Computed values

Crystal  Space group  Case  Theory  Remark  Distance from the Al atom to its nearest neighbour, Te (charge +3) [Å]  Distance from the Al atom to its nearest neighbour, Te (charge +1) [Å]
rhombohedral Sb2Te3  R-3m  interstitial Al  hybrid DFT (HSE06)  this charge state isn't settled  2.56  2.63